DFT results

1. rock-salt strontium oxide (space group Fm$\bar{3}$m), +1% equibiaxial strain in (110): HSE06 hybrid DFT computed band gap 4.74 eV [measured: unstrained SrO (Fm-3m): band gap = 5.8 eV]
2. chromium(III) oxychloride, 2D slab: LAK computed band gap 1.88 eV
3. TaNb3As4Se4 (space group C2), at 10 GPa: optB88-vdW computed band gap 0.00 eV
4. RuFeSrO$_6$ (space group P312): r2SCAN meta-GGA computed band gap 0.00 eV
5. Zn$_6$AgSc (space group Amm2): r2SCAN meta-GGA computed band gap 0.00 eV
6. LaV2Si2C (space group P4/mmm): vdW-DF3-opt1 computed band gap 0.00 eV
7. In$_2$AlMnSr (space group P4/mmm): HSE06 hybrid DFT (remark: not the ground state; doubtful) computed band gap 0.00 eV
8. C$_{28}$H$_{14}$F$_2$N$_4$ (space group P$\bar{1}$): HSE06+D3(BJ) computed band gap 0.45 eV
9. PdCs$_2$TeO$_6$ (space group P$\bar{3}$m1): HSE06 hybrid DFT computed band gap 3.86 eV
10. SnV$_2$HfS$_8$ (space group P2/m), non-spin-polarized: rVV10 computed band gap 0.00 eV
11. Pt$_4$W (space group I4/m), +1.2% equibiaxial strain in (110): r2SCAN meta-GGA computed band gap 0.00 eV
12. ordered Cd$_{0.6}$Hg$_{0.4}$S$_{0.6}$Te$_{0.4}$ (space group I$\bar{4}$m2), uniaxial strain ε = -1.2% along [001]: HSE06 hybrid DFT computed band gap 0.75 eV
13. ordered Ta$_2$V$_3$Ge$_{0.5}$Si$_{0.5}$ (space group P$\bar{3}$m1), (0001) biaxial strain, ε$_∥$ = +2%, ε$_⊥$ = 0: WC computed band gap 0.00 eV
14. Sc$_4$N$_2$Te$_3$ (space group Pnma), under uniaxial strain of +3% in the [100] direction, other dimensions fixed: r2SCANh computed band gap 1.77 eV
15. AuTi$_4$AsN$_2$ (space group P$\bar{6}$m2): MS1 computed band gap 0.00 eV
16. MnHf$_6$AsP (space group P$\bar{6}$), ferromagnetic (10$\bar{1}$1) sheets with alternating magnetization: DFT (PBEsol) computed band gap 0.00 eV
17. Al$_3$Mn$_4$Hf$_2$ (space group P$\bar{3}$m1), non-spin-polarized: r2SCAN meta-GGA computed band gap 0.00 eV
18. VS3 (space group P-1): HSE06+D3(BJ) computed band gap 1.54 eV
19. C$_{16}$H$_{11}$BrO (space group P2$_1$/c): DD-r2SCANH computed band gap 3.80 eV
20. CuS$_2$TaO$_7$ (space group Cmcm): HSE06+D3(BJ) computed band gap 2.28 eV
21. ordered In$_{0.75}$Al$_{0.25}$Sb (space group P$\bar{1}$), C2/m-type order, 42% pairs of dissimilar atoms: DFT (PBEsol) computed band gap 0.00 eV
22. Ir$_4$CoLu (space group Cmmm), at p = 10 GPa: DFT-LDA computed band gap 0.00 eV
23. Mo$_3$NbSSe$_7$ (space group P3m1), -0.8% equibiaxial strain in (0001): rVV10 computed band gap 0.00 eV
24. In3AsSb2 (space group P-3m1), -1.6% uniaxial strain along [0001]: HSE06 hybrid DFT computed band gap 0.00 eV
25. CoPt$_2$AuGe$_2$ (space group P$\bar{6}$m2): HSE06 hybrid DFT computed band gap 0.00 eV
26. ordered Ba$_{0.5}$Sr$_{1.5}$Cd$_2$Bi$_2$S (space group Amm2), at p = 3 GPa: AM05 computed band gap 0.00 eV
27. ζ-Mn2N (space group Pbcn): DFT (PBEsol) computed band gap 0.00 eV
28. IrAsF$_6$ (space group R$\bar{3}$): DFT (PBEsol) computed band gap 1.31 eV
29. tetragonal Y$_2$MnNi$_4$As$_3$ (space group P-4m2, No. 115): mBEEF computed band gap 0.00 eV
30. UAg$_2$F$_6$ (space group P$\bar{6}$2m): HSE06 hybrid DFT computed band gap 3.04 eV
31. PtNb$_2$Zr (space group Ama2): HSE06 hybrid DFT computed band gap 0.00 eV
32. Al$_3$RhZn$_2$ (space group R$\bar{3}$m), at p = 10 GPa: HSEsol computed band gap 0.00 eV